1. an intermediate of the gas-phase ligand exchange WBr5 + AlI3 → WBr4I + AlBrI2, doublet, with both the old and the new bonds: ωB97X-D3(BJ) r(Al–Br) for the bond made in the reaction 2.39 angstrom, Mayer bond order for the aluminum–bromine bond established in the course of the reaction 0.75
2. pre-reaction complex of the gas-phase ligand exchange Sc(CH₃)₂Br + Al(CH₃)₃ → Sc(CH₃)₃ + Al(CH₃)₂Br, singlet: ωB97X-D3(BJ) r(Al–Br) for the bond made in the reaction 4.71 angstrom, Mayer bond order for the aluminum–bromine bond established in the course of the reaction 0.00